Computed values

Y3SiTe2 in Immm, no. 71, (011) surface, top layer a half-occupied layer of Y, then Te; r2SCAN+rVV10; shift of the outer Y atoms toward the vacuum, relative to the slab midplane: -0.51 Å
Sc3As2 in Pnma, no. 62, (101) surface, top layer Sc, then Sc and ScAs2; r²SCAN; shift of the outer Sc atoms toward the vacuum, relative to the slab midplane: -0.14 Å
Ti4CO5 in C2/m, no. 12, (001) surface, top layer a half-occupied layer of O, then O and Ti; r2SCAN+U; shift of the outer O atoms toward the vacuum, relative to the slab midplane: -0.22 Å
SrMg3Si3 in Cmcm, no. 63, (100) surface, top layer SrMg3Si3, then SrMg3Si3; r²SCAN; shift of the outer Sr atoms toward the vacuum, relative to the slab midplane: -0.07 Å
Li3Sr2NbN4 in Pnnm, no. 58, (001) surface, top layer 2 Li (out of Li2SrN2), then SrN2 (out of Li2SrN2) and Li2Sr2Nb2N4; r²SCAN; shift of the outer Li atoms toward the vacuum, relative to the slab midplane: -0.12 Å
Cu2HgSiTe2Se2 in C2, no. 5, (001) surface, top layer a half-occupied layer of Hg, then Te; r2SCAN+rVV10; shift of the outer Hg atoms toward the vacuum, relative to the slab midplane: -1.19 Å
osmium tetrabromide in Pbca, no. 61, (001) surface, top layer 2 Br, then Os; r2SCAN+rVV10; shift of the outer Br atoms toward the vacuum, relative to the slab midplane: 0.01 Å
rock-salt hafnium nitride in Fm-3m, no. 225, (100) surface, top layer HfN, then HfN; r²SCAN; shift of the outer Hf atoms toward the vacuum, relative to the slab midplane: -0.11 Å; shift of the outer N atoms toward the vacuum, relative to the slab midplane: 0.07 Å
Mn5Ge3 in P63/mcm, no. 193, (10-12) surface, top layer Ge, then Mn; r²SCAN; shift of the outer Ge atoms toward the vacuum, relative to the slab midplane: 0.13 Å
CaAg2(CO3)2 in R-3, no. 148, (0001) surface, top layer Ag, then CO3; r²SCAN; shift of the outer Ag atoms toward the vacuum, relative to the slab midplane: -0.64 Å
ZnAlON in Pca21, no. 29, (120) surface, top layer ZnAlON, then ZnAlON; r²SCAN; shift of the outer N atoms toward the vacuum, relative to the slab midplane: -0.04 Å; shift of the outer Al atoms toward the vacuum, relative to the slab midplane: -0.29 Å; shift of the outer O atoms toward the vacuum, relative to the slab midplane: -0.03 Å
NbCoAs in Pnma, no. 62, (001) surface, top layer Co, then As; r²SCAN; shift of the outer Co atoms toward the vacuum, relative to the slab midplane: -0.13 Å